DFT results

Calculations on elemental silicon (space group P6$_{3}$/mmc) (hexagonal-diamond structure, in tension along [2-1-10], other stresses relaxed) with DFT-PBEsol yield a true tensile stress (at 21.2% tensile strain) of 16.7 GPa.

Calculations on wolfram (space group Pm$\bar{3}$n) (A15-type, [111] tensile loading, transverse and shear stresses relaxed) with DFT-r2SCAN yield a true tensile stress (at 1% tensile strain) of 2.86 GPa, a true tensile stress (at 2.5% tensile strain) of 6.92 GPa, a true tensile stress (at 5% tensile strain) of 13.1 GPa, a true tensile stress (at 7.5% tensile strain) of 18.6 GPa, a true tensile stress (at 10% tensile strain) of 23.3 GPa and a true tensile stress (at 12.5% tensile strain) of 27.4 GPa.

Calculations on Pt (space group Fm-3m) (in tension along [111], other stresses relaxed) with DFT-PBEsol (remark: sensitive to the electronic smearing) yield a true tensile stress (at 1% tensile strain) of 1.95 GPa and a true tensile stress (at 2.5% tensile strain) of 4.80 GPa.

Calculations on ordered Ge-for-Mo substitution (1 per 16 Mo sites) in molybdenum (space group Im$\bar{3}$m) (neutral Mo$_{15}$Ge supercell, space group Pm-3m, uniaxial tension along [100], transverse stresses relaxed) with DFT-r2SCAN yield a true tensile stress (at 15% tensile strain) of 25.1 GPa and a true tensile stress (at 17.5% tensile strain) of 21.6 GPa.

With RPBE, we obtain for aluminium antimonide (space group F$\bar{4}$3m) (tensile loading in the [111] direction, uniaxial stress state) a true tensile stress (at 1% tensile strain) of 0.85 GPa, a true tensile stress (at 2.5% tensile strain) of 2.09 GPa, a true tensile stress (at 5% tensile strain) of 4.03 GPa, a true tensile stress (at 7.5% tensile strain) of 5.73 GPa, a true tensile stress (at 10% tensile strain) of 7.14 GPa and a true tensile stress (at 12.5% tensile strain) of 8.17 GPa.

With RPBE, we obtain for VAl3 (space group I4/mmm) (D022 structure, in tension along [001], other stresses relaxed) a true tensile stress (at 15% tensile strain) of 23.9 GPa.

With DFT-PBEsol, we obtain for disilicon dinitride oxide (space group Cmc2$_{1}$) (sinoite structure, c < b < a convention, loaded in tension along [100], lateral stresses free to relax) a true tensile stress (at 1% tensile strain) of 2.70 GPa, a true tensile stress (at 2.5% tensile strain) of 6.82 GPa, a true tensile stress (at 5% tensile strain) of 13.8 GPa, a true tensile stress (at 7.5% tensile strain) of 20.7 GPa, a true tensile stress (at 10% tensile strain) of 27.5 GPa and a true tensile stress (at 12.5% tensile strain) of 34.2 GPa.

With RPBE, we obtain for ordered Ta-for-Ti substitution (1 per 8 Ti sites) in titanium(III) nitride (space group Fm$\bar{3}$m) (neutral Ti7TaN8 cell of symmetry Fm-3m, in tension along [100], other stresses relaxed) a true tensile stress (at 1% tensile strain) of 4.70 GPa, a true tensile stress (at 2.5% tensile strain) of 11.0 GPa, a true tensile stress (at 5% tensile strain) of 19.1 GPa, a true tensile stress (at 7.5% tensile strain) of 24.7 GPa, a true tensile stress (at 10% tensile strain) of 27.5 GPa and a true tensile stress (at 12.5% tensile strain) of 28.2 GPa.

Calculations on columbium carbide (space group Fm$\bar{3}$m) (tensile loading in the [110] direction, uniaxial stress state) with DFT-r2SCAN (remark: past the first instability in r2SCAN) yield a true tensile stress (at 10% tensile strain) of 37.2 GPa, a true tensile stress (at 12.5% tensile strain) of 42.7 GPa, a true tensile stress (at 15% tensile strain) of 46.3 GPa, a true tensile stress (at 17.5% tensile strain) of 48.1 GPa, a true tensile stress (at 20% tensile strain) of 49.2 GPa and a true tensile stress (at 22.5% tensile strain) of 50.4 GPa.

With RPBE, we obtain for zirconium(III) nitride (space group Fm$\bar{3}$m) ([100] tensile test under a steady hydrostatic tensile preload of 2 GPa, otherwise free to deform, stress and strain zeroed after preloading) (remark: past the first instability in r2SCAN) a true tensile stress (at 10% tensile strain) of 23.8 GPa, a true tensile stress (at 12.5% tensile strain) of 23.9 GPa and a true tensile stress (at 15% tensile strain) of 23.0 GPa.

With RPBE, we obtain for an ordered alloy with Te on 1 of 8 N sites in AlN (space group P63mc) (wurtzite structure, neutral Al8N7Te cell of symmetry P3m1, in tension along [0001], other stresses relaxed) a true tensile stress (at 1% tensile strain) of 2.82 GPa, a true tensile stress (at 2.5% tensile strain) of 6.86 GPa, a true tensile stress (at 5% tensile strain) of 12.9 GPa, a true tensile stress (at 6.2% tensile strain) of 15.4 GPa, a true tensile stress (at 7.5% tensile strain) of 17.5 GPa and a true tensile stress (at 8.1% tensile strain) of 18.0 GPa.

Calculations on Ni3Al (space group Pm-3m) (L12 structure, in tension along [100], other stresses relaxed) with RPBE yield a true tensile stress (at 1% tensile strain) of 1.33 GPa, a true tensile stress (at 2.5% tensile strain) of 3.33 GPa, a true tensile stress (at 5% tensile strain) of 7.00 GPa, a true tensile stress (at 7.5% tensile strain) of 10.6 GPa and a true tensile stress (at 10% tensile strain) of 14.2 GPa.

With RPBE, we obtain for tungsten monocarbide (space group P$\bar{6}$m2) (WC-type phase, stretched in the [10$\bar{1}$1] direction under uniaxial stress conditions) a true tensile stress (at 13.8% tensile strain) of 42.7 GPa and a true tensile stress (at 15% tensile strain) of 41.2 GPa.

With DFT-r2SCAN, we obtain for cobalt monoaluminide (space group Pm$\bar{3}$m) ([111] tensile test under a steady hydrostatic tensile preload of 2 GPa, otherwise free to deform, stress and strain zeroed after preloading) (remark: run without spin, though a magnetic state lies lower at the highest stress) a true tensile stress (at 1% tensile strain) of 3.59 GPa, a true tensile stress (at 2.5% tensile strain) of 8.40 GPa, a true tensile stress (at 5% tensile strain) of 15.1 GPa, a true tensile stress (at 7.5% tensile strain) of 20.2 GPa, a true tensile stress (at 10% tensile strain) of 24.2 GPa and a true tensile stress (at 12.5% tensile strain) of 27.1 GPa.

Calculations on tungsten silicide (space group I4/mmm) (C11b-type, [111] tensile loading, transverse and shear stresses relaxed) with RPBE yield a true tensile stress (at 1% tensile strain) of 4.57 GPa, a true tensile stress (at 2.5% tensile strain) of 10.8 GPa, a true tensile stress (at 5% tensile strain) of 19.2 GPa, a true tensile stress (at 7.5% tensile strain) of 25.7 GPa and a true tensile stress (at 10% tensile strain) of 30.6 GPa.

Calculations on hafnium(IV) sulfide (space group P$\bar{3}$m1) (1T, tensile strain along [10$\bar{1}$0] with all other stresses allowed to relax) with optB88-vdW yield a true tensile stress (at 1% tensile strain) of 1.32 GPa, a true tensile stress (at 2.5% tensile strain) of 3.23 GPa, a true tensile stress (at 5% tensile strain) of 6.16 GPa, a true tensile stress (at 7.5% tensile strain) of 8.80 GPa, a true tensile stress (at 10% tensile strain) of 11.1 GPa and a true tensile stress (at 12.5% tensile strain) of 13.1 GPa.

Calculations on ordered Ge-for-Ga substitution (1 per 8 Ga sites) in gallium mononitride (space group P6$_{3}$mc) (wurtzite, charge-neutral Ga$_{7}$GeN$_{8}$ supercell, space group P3m1, uniaxial tension along [0001], other stress components relaxed) with DFT-PBEsol yield a true tensile stress (at 13.5% tensile strain) of 26.8 GPa, a true tensile stress (at 13.9% tensile strain) of 26.8 GPa, a true tensile stress (at 14.2% tensile strain) of 26.4 GPa, a true tensile stress (at 14.6% tensile strain) of 26.2 GPa and a true tensile stress (at 15% tensile strain) of 25.5 GPa.

With DFT-PBEsol, we obtain for platinum dialuminide (space group Fm$\bar{3}$m) (C1 (fluorite) structure, fully relaxed tensile deformation in the [221] direction) (remark: past the first instability in r2SCAN) a true tensile stress (at 12.5% tensile strain) of 12.5 GPa, a true tensile stress (at 15% tensile strain) of 13.9 GPa, a true tensile stress (at 17.5% tensile strain) of 14.6 GPa, a true tensile stress (at 20% tensile strain) of 15.1 GPa, a true tensile stress (at 22.5% tensile strain) of 16.6 GPa and a true tensile stress (at 25% tensile strain) of 18.0 GPa.

With RPBE, we obtain for pentatungsten trisilicide (space group I4/mcm) (W$_{5}$Si$_{3}$-type phase, stretched in the [001] direction under uniaxial stress conditions) (remark: past the first instability in r2SCAN) a true tensile stress (at 22.5% tensile strain) of 26.5 GPa, a true tensile stress (at 25% tensile strain) of 27.3 GPa, a true tensile stress (at 27.5% tensile strain) of 27.9 GPa, a true tensile stress (at 30% tensile strain) of 28.5 GPa, a true tensile stress (at 32.5% tensile strain) of 29.1 GPa and a true tensile stress (at 35% tensile strain) of 29.5 GPa.